We ran r2SCAN+rVV10 on a top Hf atom (originally bonded to 6 F) carrying 1 CH3CN on HfF$_{4}$(100) surface (1.52 nm² cell) and found that its Bader net atomic charge (NAC) of Hf is 2.92 e, its total ligand charge from Bader analysis is 0.12 e, its outward relaxation of the Hf atom is 0.02 Å, its shortest surface bond of the Hf atom is 2.07 Å and its number of bonds anchoring the hafnium atom to the surface that remain is 5.
When a top Hf atom (originally bonded to 4 O and 3 Cl) carrying 2 OCH3 (the surface has 2 Cl fewer) on chlorinated m-HfO$_{2}$($\bar{1}$11) with 9.2 Cl/nm² (1.31 nm² cell) is calculated with r2SCAN+rVV10 (remark: includes the strain of a crowded layer), the Bader net atomic charge (NAC) of Hf is 2.70 e, the total ligand charge from Bader analysis is -1.37 e, the outward relaxation of the Hf atom is -0.01 Å, the shortest surface bond of the Hf atom is 2.00 Å and the number of bonds anchoring the hafnium atom to the surface that remain is 5.
We ran r2SCAN+rVV10 on a top Hf atom (originally bonded to 6 F) carrying 1 H (the surface has 1 F fewer) on HfF$_{4}$(100) surface (1.52 nm² cell) and found that its Bader net atomic charge (NAC) of Hf is 2.85 e, its outward relaxation of the Hf atom is -0.08 Å, its shortest surface bond of the Hf atom is 2.00 Å and its number of bonds anchoring the hafnium atom to the surface that remain is 4.
When a top Hf atom (originally bonded to 6 O) carrying 2 OCH3 (the surface has 2 H on its O atoms) on bare monoclinic HfO2(-111) (1.31 nm² cell) is calculated with r2SCAN+rVV10, the Bader net atomic charge (NAC) of Hf is 2.73 e, the total ligand charge from Bader analysis is -1.43 e, the outward relaxation of the Hf atom is -0.02 Å, the shortest surface bond of the Hf atom is 2.02 Å and the number of bonds anchoring the hafnium atom to the surface that remain is 5.
We ran r2SCAN+rVV10 on a top Hf atom (originally bonded to 6 F) carrying 2 Br (the surface has 2 F fewer) on amorphous-phase HfOF$_{2}$ (1.39 nm² cell) (remark: one site of one small amorphous model) and found that its Bader net atomic charge (NAC) of Hf is 2.66 e, its total ligand charge from Bader analysis is -1.16 e, its outward relaxation of the Hf atom is -0.11 Å, its shortest surface bond of the Hf atom is 1.98 Å and its number of bonds anchoring the hafnium atom to the surface that remain is 4.